First-principles data

a short-circuited Mo(110)/Hf$_{0.5}$Zr$_{0.5}$O$_{2}$(001)/Mo(110) capacitor with a polar Pca2_1 film (8 cation planes thick, ordered alloy, bcc Mo strained to fit the film, abrupt single-domain model, polarization counted from cubic fluorite, with W in place of the metal of the electrode's first plane at its top interface, polarized toward the top interface, at the interface that the polarization points toward) was studied in r2SCAN+rVV10 (remark: not checked against measurements), where its out-of-plane separation Δz between the film's outermost cations and the electrode's terminating plane equals 2.56 angstrom, its buckling of the first electrode layer equals 0.34 angstrom, its areal Bader charge density of the nearer half of the electrode equals -0.13 e/nm², its average net charge on the film's outermost oxygen atoms from Bader analysis equals -1.26 e and its max. height of film O above the film's terminating cation layer equals 0.90 angstrom.